First-principles data

RbPSSe2 (No. 71) | PET-OMAD-S (machine-learned potential) | formation energy from the elements: -0.56 eV/atom